GGA-PBEsol predicts that Cd3Mg2SSe5Zn [P3m1] (remark: doubtful: it includes the strain energy of another functional's geometry) has a mixing energy relative to Mg2Zn4SSe5 and Mg2Cd4SSe5 in the P3m1 structure of 19.39 meV per atom.